- orthorhombic Y2AuSe (Cmcm, no. 63), 197Au Mössbauer effect: r2SCAN meta-GGA quadrupole splitting (Au) -2.89 mm/s, field gradient Vzz (Au) -25.6 ×10²¹ V/m², field gradient's asymmetry (Au) 0.62
- hexagonal BABF (BaAl(BO3)F2) (P-62c, no. 190), silicon incorporated on the boron sublattice, at the chemical potential limit most favorable to the defect: r2SCAN with HSE06 band edges (remark: further charges may be stable) formation energy with Fermi level in mid gap 0.59 eV
- TaS5 (P21/m): HSE06 + SOC undoped Seebeck coefficient (third, 600 K) 1 μV/K
- orthorhombic SrYCuSe2S (Cmcm, no. 63): r2SCAN + SOC undoped conductivity over relaxation time (a, 600 K) 1.6e-05 ×10¹⁸ per Ω m s, undoped conductivity over relaxation time (b, 600 K) 8.1e-06 ×10¹⁸ per Ω m s, undoped conductivity over relaxation time (c, 600 K) 6.2e-06 ×10¹⁸ per Ω m s
- B3 AlSb (110) covered by orthorhombic Pd3S (001): r2SCAN+rVV10 (remark: this method failed a lab check: work of separation) work of separation 2.03 J/m²
- PtZnAl2 (Cmcm): r2SCAN meta-GGA field gradient Vzz (Pt) 21.5 ×10²¹ V/m², field gradient's asymmetry (Pt) 0.95
- AgMnTe2 (P21/m): r2SCAN + SOC magnetic anisotropy constant 2.29 MJ/m³, magnetic anisotropy energy 1.5 meV per magnetic atom, magnetic anisotropy field 13 T, magnetic hardness parameter 3.78, bound on the energy product 40 kJ/m³
- hexagonal barium titanate, chlorine incorporated on the oxygen sublattice, Wyckoff position 6h (0.52, 0.04, 0.25), at the chemical potential limit most favourable to the defect: r2SCAN with HSE06 band edges (remark: further charges may be stable; The perfect crystal gains by a distortion that a defect or a carrier set off in another calculation, so it is probably unstable at 0 K, and these numbers are for the undistorted form) formation energy with Fermi level in mid gap -0.02 eV
- tetragonal Mn2PtGa (P4/mmm, no. 123): r2SCAN + SOC orbital moments (spins along c, Mn) 0.021 μB, orbital moments (spins along c, Ga) 0.007 μB, orbital moments (spins along a, Mn) 0.028 μB, orbital moments (spins along a, Ga) 0.000 μB
- Ba3Sr3AgZn2 (P-62m): r2SCAN meta-GGA field gradient Vzz (Ba) 4.74 ×10²¹ V/m², field gradient's asymmetry (Ba) 0.59, quadrupole coupling size (Ba) 27.0 MHz, highest NQR line (Ba) 14.3 MHz, field gradient Vzz (Sr) -1.85 ×10²¹ V/m², field gradient's asymmetry (Sr) 0.52
- C6H10AuCl (P41), 197Au Mössbauer spectrum: r2SCAN+rVV10 quadrupole splitting (Au) -5.46 mm/s, field gradient Vzz (Au) -46.8 ×10²¹ V/m², field gradient's asymmetry (Au) 0.79
- orthorhombic potassium metatitanate (K2TiO3) (Cmcm, no. 63), tantalum incorporated on the titanium sublattice, at the chemical potential limit most favorable to the defect: r2SCAN with HSE06 band edges (remark: further charges may be stable) formation energy with Fermi level at valence band top (charge 0) 0.17 eV
- Ba2CoSbO6 (C2/m): r2SCAN+U electron density of states mass 15 m_e, effective density of conduction states at 300 K 1.4e+21 per cm³, distance to the next conduction band of its spin 0.00 eV, hole mass 6.1 m_e, hole density of states mass 5.8 m_e, effective density of valence states at 300 K 3.5e+20 per cm³
- C14H20AuNS (P-1): r2SCAN+rVV10 quadrupole coupling size (Au) 1010 MHz, highest NQR line (Au) 507 MHz
- naldrettite (Pd2Sb), conduction electrons: HSE06 + SOC highest power factor over relaxation time (300 K) 0.24 ×10¹⁰ W/(m K² s)
- rhombohedral MgTiN2 (R-3m, no. 166): r2SCAN + SOC (remark: The undoped crystal's own electrons and holes change the coefficient by 10 μV/K or more up to 10¹⁸ per cm³ at 600 K and up to 10¹⁹ at 900 K, and the second set's often at heavier doping and lower temperature too. Those values hang on the gap, and on giving electrons and holes the same relaxation time. r2SCAN usually makes a gap too narrow. HSE06 gives these bands a gap of 1.27 eV) undoped Seebeck coefficient (300 K) -48 μV/K
- rhombohedral Mn3Ti3S8 (R-3m, no. 166): HSE06 hybrid DFT calculated band gap 0.77 eV
- pirquitasite (silver zinc tin sulfide) (I-4, no. 82), manganese incorporated on the tin sublattice, at the chemical potential limit most favorable to the defect: r2SCAN with HSE06 band edges (remark: further charges may be stable) formation energy with Fermi level at valence band top (charge +1) 0.56 eV, formation energy with Fermi level at valence band top (charge 0) 0.93 eV
- a-Ni57Zn43: r2SCAN meta-GGA (remark: a learned potential made the glass) Young's modulus 101.461 GPa
- K3Ca2HfO6 (C2/m): r2SCAN meta-GGA spin wave stiffness 747 meV Å², exchange stiffness 1.6 pJ/m
- monoclinic SrSn3Se4 (Pm, no. 6): r2SCAN + SOC (remark: The undoped crystal's own electrons and holes change the coefficient by 10 μV/K or more up to 10¹⁸ per cm³ at 900 K, and the second set's often at heavier doping and lower temperature too. Those values hang on the gap, and on giving electrons and holes the same relaxation time. r2SCAN usually makes a gap too narrow. HSE06 gives these bands a gap of 0.83 eV) undoped Seebeck coefficient (300 K) -15 μV/K
- tetragonal Sr2Ag3AuSb4 (P-4m2, no. 115): r2SCAN+rVV10 quadrupole coupling size (Au) 69.8 MHz, highest NQR line (Au) 34.9 MHz
- tetragonal AuGa2Se4 (P-42m, no. 111): r2SCAN+rVV10 field gradient Vzz (Au) -7.96 ×10²¹ V/m², field gradient's asymmetry (Au) 0.00, quadrupole coupling size (Au) 105 MHz, highest NQR line (Au) 52.6 MHz
- SiO2 (110) (I-42d) covered by trigonal Zr5Te6 (11-20): r2SCAN+rVV10 interface dipole -0.94 eV
- SrAgSeF (P4/nmm): HSE06 + SOC undoped Seebeck coefficient (900 K) -618 μV/K
- La4NiCu3 (Pmm2): r2SCAN meta-GGA magnetic moment 0.01 μB/atom
- R3m BaTiO3(11-20) on R-3m RbNdO2(10-14): r2SCAN+rVV10 with HSE06 band edges (remark: 4f levels left out) valence offset (film less substrate) -0.96 eV, conduction offset (film less substrate) -2.08 eV
- monoclinic Y4RhBr5 (C2/m, no. 12): r2SCAN+rVV10 magnetisation 0.001 T, spin polarisation at Fermi level 10 %
- rhombohedral Ba2MgC6O6N6 (R-3, no. 148), oxygen-on-nitrogen antisite, μ_i fixed by the host's decomposition phases: r2SCAN with HSE06 band edges (remark: further charges may be stable) formation energy with Fermi level in mid gap 1.62 eV
- LaMn2C2 (Fddd): r2SCAN + SOC magnetic anisotropy constant 0.18 MJ/m³, magnetic anisotropy energy 0.036 meV per magnetic atom
- hexagonal ScMn6Sn2Ge4 (P6/mmm, no. 191): r2SCAN + SOC orbital moments (spins along c, Mn) 0.022 μB, orbital moments (spins along a, Mn) 0.019 μB
- KSe3 (C2): r2SCAN + SOC (remark: The undoped crystal's own electrons and holes change the coefficient by 10 μV/K or more up to 10¹⁸ per cm³ at 600 K and up to 10¹⁹ at 900 K, and the second set's often at heavier doping and lower temperature too. Those values, of which some even have their sign reversed, hang on the gap, and on giving electrons and holes the same relaxation time. r2SCAN usually makes a gap too narrow. HSE06 gives these bands a gap of 1.12 eV) undoped Seebeck coefficient (best conducting, 300 K) -357 μV/K